Calculated properties

We ran GFN1-xTB (tight binding) on α-Ti (at a pressure of 2 GPa) and found that its enthalpy with the P6/mmm phase taken as zero is -152.3 meV per atom.

We ran PET-OMat-S (machine-learned potential) on WS₃ (space group Pm3̄m) (at a pressure of 4 GPa) and found that its enthalpy with the P6/mmm phase taken as zero is -1.80 meV per atom.